- orthorhombic MgNi₂P in Pnma: DFT (PBEsol) density of states within about 0.4 eV of the Fermi energy 0.385 states/eV per atom
- hexagonal Mn₂IrCoGe₂ in P6̄m2, Cu at the Ir position (Cu_Ir), 1 out of 6: DFT (r2SCAN) density of states within about 0.4 eV of the Fermi energy 0.488 states/eV per atom, spin polarization around the Fermi energy -16.68 %, net spin magnetisation per cell 47.68 μB, maximum spin magnetic moment on a single atom 3.511 μB
- rhombohedral NbSiC₂ in R3m, neutral Si vacancy (V_Si), simulation box of 28 atoms: revPBE density of states within about 0.4 eV of the Fermi energy 0.291 states/eV per atom
- Si2CGe in R3m: DFT (PBE) density of states within about 0.4 eV of the Fermi energy 0.212 states/eV per atom
- trigonal MoSiC₂ in P3m1, P at the C position (P_C) (site 4 of 6), 1 out of 24: DFT (r2SCAN) density of states within about 0.4 eV of the Fermi energy 0.423 states/eV per atom
- rhombohedral Bi₇Sb in R3̄m, two solute atoms far from each other: r2SCAN+D3(BJ) (remark: doubtful) density of states within about 0.4 eV of the Fermi energy 0.129 states/eV per atom
- pyrite-type PdAs₂: DFT (r2SCAN) density of states within about 0.4 eV of the Fermi energy 0.240 states/eV per atom
- orthorhombic TiW in Cmmm, Sc at the Ti position (Sc_Ti), 1 out of 16: DFT (PBEsol) density of states within about 0.4 eV of the Fermi energy 1.234 states/eV per atom
- trigonal HfMoCN in P3m1, Na at the Hf position (Na_Hf), 1 out of 9: DFT (r2SCAN) density of states within about 0.4 eV of the Fermi energy 0.310 states/eV per atom
- B2 RuGa: DFT (PBEsol) density of states within about 0.4 eV of the Fermi energy 0.786 states/eV per atom
- trigonal VMoN₂ in P3̄m1: DFT (PBEsol) density of states within about 0.4 eV of the Fermi energy 0.464 states/eV per atom
- Cr₂GaC MAX phase, neutral Ga vacancy (V_Ga), simulation box of 32 atoms: DFT (PBEsol) density of states within about 0.4 eV of the Fermi energy 0.859 states/eV per atom
- trigonal AuCuSn₂ in P3m1, neutral Cu-on-Sn antisite defect (Cu_Sn) (site 4 of 6), simulation box of 36 atoms: r2SCAN+D3(BJ)-ATM density of states within about 0.4 eV of the Fermi energy 0.330 states/eV per atom
- Heusler LuAu₂In, Al at the In position (Al_In), 1 out of 8: DFT (r2SCAN) density of states within about 0.4 eV of the Fermi energy 0.349 states/eV per atom
- tetragonal Al₂Pd₃ in I4/mmm: DFT (r2SCAN) density of states within about 0.4 eV of the Fermi energy 0.323 states/eV per atom
- monoclinic Ir₂PdCuB₂ in Cc: DFT (PBE) density of states within about 0.4 eV of the Fermi energy 0.361 states/eV per atom
- orthorhombic CoNi₂Si₆ in Immm: PW91 density of states within about 0.4 eV of the Fermi energy 0.171 states/eV per atom
- Mn3Ge in Pm-3m, Si substituting for Ge, 25% Si: DFT (LDA) density of states within about 0.4 eV of the Fermi energy 1.101 states/eV per atom, spin polarization around the Fermi energy 38.38 %, net spin magnetisation per cell 20.75 μB, maximum spin magnetic moment on a single atom 1.798 μB
- rhombohedral MoRe₃S₄Te₄ in R3m, neutral Mo-on-Te antisite defect (Mo_Te) (next to 3 Re), simulation box of 48 atoms: DFT (PBEsol) density of states within about 0.4 eV of the Fermi energy 0.283 states/eV per atom
- δ3-MoN, vanadium at the Mo position (site 2 of 2), 1 out of 16: DFT (PBEsol) density of states within about 0.4 eV of the Fermi energy 0.423 states/eV per atom
- hexagonal Mg₂Sn in P6̄2m: DFT (LDA) density of states within about 0.4 eV of the Fermi energy 0.434 states/eV per atom
- orthorhombic ordered Zr₀.₅Ti₀.₅H in Pmmm, neutral Ti vacancy (V_Ti), simulation box of 32 atoms: DFT (PBEsol) density of states within about 0.4 eV of the Fermi energy 0.601 states/eV per atom
- TaMoS4 in P-6m2, Bi substituting for Mo, 1 in 4: rSCAN density of states within about 0.4 eV of the Fermi energy 0.460 states/eV per atom
- monoclinic ordered Ga₀.₅In₀.₅P in C2/m, As at the P position (As_P), 1 out of 18: DFT (r2SCAN) density of states within about 0.4 eV of the Fermi energy 0.435 states/eV per atom